Computed values

Compound; Symmetry; System; Functional; Remark; ΔE vs. P3 order [meV per atom]
GeSi3O8; P312, No. 149; P312 configuration, 50% heteroatomic pairs; GGA-PBE; doubtful: it includes the strain energy of another functional's geometry; 0.072